compound  symmetry  case  theory  result
A15 trimolybdenum silicide  -  under biaxial strain of +3% in the (001) plane, other dimensions fixed  r²SCAN  optical reflectivity at a wavelength of 589 nm 59.50 %; refractive index at 589 nm 4.445; extinction coefficient k at 589 nm 3.775; refractive index at 193 nm 1.734; extinction coefficient k at 193 nm 2.765
Bi2O4Sr  R-3m  -  M08-HX  theoretical band gap 5.22 eV